Calculated properties

C-type yttria, Sn_{Y}, yttrium site having 6 oxygen neighbours, mean distance 2.28 Å, excess of spin-up over spin-down worth 0 μB at charge +1 and 1 μB at charge 0 by DFT (r2SCAN) (remark: one charge is never the lowest (negative U); the host also self-traps holes; such energies were too low in their lab check) => vertical optical emission energy, defect to valence band, charge 0 before capture 2.30 eV
bixbyite In2O3 [Ia-3], Cd on In's site, charge 0, spin 1/2, on the In site with 6 O at a mean 2.19 Å, about C2 symmetry, nucleus: In with 6 O at 2.13 to 2.24 Å, 2.24 Å from the atom with the most spin, mean of 2 alike by r2SCAN on HSE06 geometries => atomic spin population (Voronoi partitioning) -0.004 electrons
RuCl2(CO)3 on B-precovered Ru(0001) (23.6 B/nm²), in-plane cell area 1.02 nm² by r2SCAN+rVV10//rev-vdW-DF2 (remark: the same calculation in rev-vdW-DF2 missed its lab check on clean surfaces; the surface itself rearranges; the layer has a lower arrangement that the search missed; the search may have missed a lower arrangement of the layer) => binding energy to the surface (negative if bound) -2.72 eV
Zr-site-substituted SrZrO3 in the perovskite structure (2 Sn per 8 f.u.), single SQS cell clamped at its stress-free shape and volume, P21/m space group, pseudocubic setting with a ≤ b ≤ c, one domain, T = 0 K by DFT (PBEsol) (remark: the same calculation in r2SCAN+rVV10 missed its lab check) => min. principal dielectric constant (static) 26.1, middle eigenvalue of ε_static 29.8, largest principal component of the total (electronic + ionic) static dielectric tensor 32.9
amorphous Ga-Zn oxide (Ga:Zn = 1:2), O atom (bonded to 1 Ga and 2 Zn; 3.11 Å from the defect) at interstitial H (charge +1; as a hydroxyl; nearest metals Zn at 2.3 Å, Zn at 2.5 Å, Ga at 2.6 Å, Zn at 2.8 Å and Ga at 2.9 Å) by LAK on r2SCAN geometries (remark: such values missed their lab check; a learned potential made the glass; includes a lasting rearrangement of the glass) => ¹⁷O quadrupole coupling C_Q (eQV_zz/h) 5.13 MHz
Y at the Σ9 (221)[1-10] symmetric tilt grain boundary in fcc Cu, one solute atom per 0.77 nm² by DFT (PBEsol) (remark: only its sign in r2SCAN was checked against measurements) => change in ideal work of separation per segregant atom, Rice-Wang thermodynamic model, segregant at its most favourable site on either fracture surface (negative if embrittling) -0.59 eV
zinc-blende gallium(III) phosphide, Cu_{Ga}, total magnetization (μB): 2 for q = 0, 1 for q = -1 by DD-r2SCAN (remark: such values missed their lab check) => luminescence band width at 0 K for capture of an electron by the defect with charge 0 0.12 eV, PL FWHM (0 K, hole capture, initial charge -1) 0.11 eV
thermal ALD of TiSi from the titanium precursor Ti(N(CH3)2)4 with Si2Cl6 as second and H2 as third reactant on Si-terminated TiSi(210) (axes b < c < a), doses: 10 Pa for 2 s then 100 Pa for 10 s then 100 Pa for 10 s, with 5 s purges by a mean-field microkinetic model on r2SCAN+rVV10//rev-vdW-DF2 (worse than guessing on published processes) (remark: this model missed its lab check; growth from the precursor alone may be false; the model has no sink for the precursor's carbon, so any that stays limits growth; saturation is unsure, as dense layers rebuild the surface; no growth of TiSi, with solid TiN favoured; that may be false, as this functional puts deposition too far uphill) => net Si loading per cycle at T = 100 °C 0.00 atoms/nm², net Ti loading per cycle at T = 100 °C 0.00 atoms/nm², net Si loading per cycle at T = 200 °C 0.096 atoms/nm², net Ti loading per cycle at T = 200 °C 0.096 atoms/nm²
Si dangling bond (two Si and one O back bonds) near the interface of Al-doped HfO2/SiO2/Si(001), 0.4 Å into the Si from interface 4, the lower (001) face of Si against SiO2, total charge 0, reaction: Si• + H2 → Si-H + H by hybrid DFT (HSE06) (remark: one path at one site in one model; an end point may not be fully relaxed; this method missed its lab check) => reaction energy from isolated reactants to isolated products 0.88 eV
a-SiO2 (1 OH per 6 Si, Si36O75H6 supercell), reaction Si-OH + H2S → Si-SH + H2O of one molecule with one Si-OH bond, at one 1.61 Å bond selected for a low transition-state energy, attacked Si coordinated by 4 O, leaving O by 1 H and 1 Si, Si–O–H angle 119° by PBE0-D3(BJ) on r2SCAN+rVV10 geometries (remark: the glass is a bond-switching model) => computed HOMO–LUMO gap at Γ of the initial molecule-free cell 8.08 eV, computed reactant-state energy gap of the cell at the Gamma point (molecule alongside) 6.07 eV, computed Eg (supercell, Γ, product state) 6.72 eV
amorphous 2:1:1 indium-gallium-zinc oxide, O atom (neighbours In at 2.01 Å (which has 5 O), In at 2.12 Å (4 O), In at 2.15 Å (6 O); 3.02 Å from the defect) at an O vacancy (charge 0; the missing O was bonded to 3 In and 1 Ga; nearest metals In at 1.8 Å, Ga at 1.9 Å, In at 2.6 Å, In at 3.4 Å and In at 3.6 Å), broadened by 1 eV, energy scale aligned to the experimental peak of ZnO by r2SCAN with a full core hole (remark: such values missed their lab check; a learned potential made the glass) => oxygen K-edge photoabsorption onset (defined by σ reaching 0.25 Mb) 531.04 eV, O K-edge XAS centroid (528–548 eV) 537.94 eV, O K-edge XANES peak energy (peak 1 of 2) 532.9 eV, position of the 2nd of 2 oxygen K-edge absorption peaks 538.5 eV
diffusion of the pair of substitutional Mg and a vacancy on Al sites along the coincidence interface of Al3Sc(111) with O-terminated α-quartz SiO2(0001), matched at 3:4 surface cells, rotated by 30°, SiO2 strained by 1.7% and 1.7% by DFT (PBEsol) (remark: the same calculation in r2SCAN missed its lab check; an idealized interface; a lower structure may exist) => energy barrier to migration along [10-1] 2.72 eV, energy barrier to migration along [-12-1] 2.72 eV, lowest activation energy for migration along the boundary minus that in the bulk 1.70 eV, migration barrier in the easiest direction minus the bulk's, plus the segregation energy -1.32 eV
rearranged amorphous Si3N4 with F and NH, one impact of a neutral 25 eV Cl atom, normal-incidence trajectory, lateral offset 1.77 Å from H (0.7 Å above top) and 1.30 Å from N (at top), T = 0 K, evaluated when the force on the projectile is greatest by PBEsol on r2SCAN geometries (remark: not checked against measurements; one trajectory, not a mean; a learned potential made the glass) => potential energy referenced to the undisturbed surface and a distant projectile 9.65 eV
ZB gallium(III) arsenide, Ga_{As}-S_{As} pair, charge 0, spin 1/2, about C1 symmetry, nucleus: S with 4 Ga at 2.43 to 2.52 Å, part of the defect, 4.06 Å from the atom with the most spin by hybrid DFT (HSE06) (remark: sensitive to the k-mesh; the isotropic part lacks core polarization) => smallest-magnitude principal value of the ³³S hyperfine tensor -1.14 MHz, ³³S principal hyperfine coupling constant of intermediate magnitude -1.52 MHz, ³³S principal hyperfine coupling constant of largest magnitude -1.75 MHz
HCl + Al(OH)2(AsH2)(H2O) → AsH3 + AlCl(OH)2(H2O) (in water), undissociated species, c = 1 mol/L, pure H2O as implicit solvent only by PBE0-D3(BJ)/SMD//B3LYP-D4 (remark: checked against only a few measurements) => free-energy change ΔG from reactants to products at 25 °C -114.8 kJ mol⁻¹
amorphous In-Ga oxide (In:Ga = 1:1), O atom (bonded to 2 In and 1 Ga; 2.77 Å from the defect) at an O vacancy holding one H (charge +1; as H on metal; the missing O was bonded to 1 In and 2 Ga; nearest metals Ga at 1.6 Å, In at 2.1 Å, Ga at 2.1 Å, In at 3.5 Å and Ga at 3.7 Å) by LAK on r2SCAN geometries (remark: such values missed their lab check; a learned potential made the glass) => ¹⁷O quadrupole coupling C_Q (eQV_zz/h) 5.17 MHz
amorphous 3:2:1 indium-gallium-zinc oxide, O atom (neighbours Ga at 1.84 Å (which has 4 O), In at 2.11 Å (6 O), In at 2.14 Å (5 O); 2.73 Å from the defect) at an O vacancy (charge 0; the missing O was bonded to 1 In and 2 Ga; nearest metals In at 1.7 Å, Ga at 1.8 Å, Ga at 2.6 Å, Ga at 3.1 Å and In at 3.8 Å), broadened by 1 eV, energy scale aligned to the experimental peak of ZnO by r2SCAN with a full core hole (remark: such values missed their lab check; a learned potential made the glass) => oxygen K-edge photoabsorption onset (defined by σ reaching 0.25 Mb) 531.72 eV, O K-edge XAS centroid (528–548 eV) 538.47 eV, O K-edge XANES peak energy (peak 1 of 4) 533.4 eV, position of the 2nd of 4 oxygen K-edge absorption peaks 535.6 eV, O K-edge absorption peak energy (3rd of 4 peaks) 540.8 eV, O K-edge NEXAFS peak position (4th of 4) 543.2 eV
the aqueous reaction H2O + SnF3(OSi(OH)3) → Si(OH)4 + SnF3(OH), undissociated molecules at 1 mol/L in pure water, no explicit solvent by LC-ωPBE-D3(BJ)/SMD//B3LYP-D4 (remark: checked against only a few measurements) => free-energy change ΔG from reactants to products at 25 °C -10.8 kJ mol⁻¹
α-quartz silicon dioxide, Al_{Si}-F_{i} pair, total magnetization (μB): 1 for q = -1, 0 for q = -2 by DFT (r2SCAN) (remark: it has rearranged away from the named sites; the pair isn't bound at some charges; such energies were too low in their lab check) => vertical PL energy, conduction band electron captured by the defect at q = -1 1.90 eV, vertical excitation energy from the defect level to the CBM, initial charge state -2 5.06 eV, vertical optical emission energy, defect to valence band, charge -2 before capture 1.55 eV, vertical photoionization energy for hole emission from charge state -1 4.71 eV
bare molybdenum (110) substrate, band of the skeletal bend at C bonded to two C, Mo and N (mixed with the symmetric Mo-N stretch of NH bonded to C and two Mo; the 3rd highest in wavenumber of 3 such; one mode per cell) at the reacting site after the step aniline → NHPh* + H* (aniline dissociates at a bond to H), in-plane cell area of 1.1 nm² by rev-vdW-DF2 (remark: such values missed their lab check in r2SCAN+rVV10; the product may have lower forms) => ω_harm 460 cm^-1
reaction Al(CH3CH(CH2)CH3)3* → Al(CH3CH(CH2)CH3)2* + CH3CH(CH2)CH3* on Al-terminated RuAl(100) precovered with 1.9 (EtCp) per nm², in-plane cell area 1.61 nm² by harmonic transition-state theory on rev-vdW-DF2 (remark: this method missed its lab check on clean surfaces' barriers; the layer rearranges into a lower form than its reference; counts from the reactant's rearranged layer; the top may be too high, as its layer is in a higher form than the reactant's; the search may have missed a lower arrangement of the layer; may be too fast, as any rise to the separated fragments isn't counted) => log10 of the forward rate constant in s⁻¹ at 200 °C 3.7, log10 of the forward rate constant in s⁻¹ at 300 °C 5.0, log10 of the forward rate constant in s⁻¹ at 400 °C 6.0
an N vacancy with added O near the interface of Si3N4 on the polar faces of GaN, 1.4 Å into the amorphous Si3N4 from interface 2, the N face, (000-1), of GaN against Si3N4 by TASK (remark: one site in one model; shallow levels aren't counted) => q(EF = E_VBM), GaN 1 e, charge state with the lowest formation energy for EF at the CBM of GaN -1 e
MgO (magnesia) [Fm-3m, no. 225], B_{Mg}-Sc_{Mg} pair, charge 0, C1 symmetry, local vibrational mode: the 2nd highest of 2, an asymmetric O-B-O stretch by RPBE at r2SCAN's lattice (remark: its lab check passed, but had no case like this) => harmonic vibrational wavenumber 746 cm^-1
hydroxylated (0001) surface of hexagonal La2O3 with 10.0 OH groups per nm², surface O atom (bonded to 3 La; 1.0 Å below the adsorbate-free surface's top heavy atom) beside the adsorbed product of the step O-H* + ZnEt2 → O-ZnEt* + C2H6, θ = 0.83 nm⁻² by HSE06 ΔSCF on r2SCAN+rVV10 geometries (remark: its lab check passed, but had no case like this; one of several forms of this termination; the surface is metastable, as it has a lower form; the substrate's O line converged slowly; the product may have lower forms; a little less sure, as it converged slowly) => O 1s chemical shift referenced to the substrate's own O 1s line -0.17 eV